Computed values

formula, symmetry, theory, result
hexagonal Y-Ni-Pt compound YNi3Pt2, #191, r2SCAN, largest atom-resolved magnetic moment 0.65 μB; Js 0.24 T; spin polarization ratio at the Fermi energy (absolute value) 50 %; ferromagnetic stabilization energy relative to the lowest competing magnetic order 24 meV per magnetic atom
tetragonal TiNi4P2 (titanium nickel phosphide), #136, r2SCAN, largest atom-resolved magnetic moment 0.29 μB; Js 0.10 T; spin polarization ratio at the Fermi energy (absolute value) 0.0 %